First-principles data

1. added lanthanum atom in densified amorphous SiO2, charge state +3, ground-state site in each structural model, averaged over models: DFT (r2SCAN) (remark: this method missed its lab check; the glass is a bond-switching model) d_min(La–X), X = any neighbouring atom 2.29 Å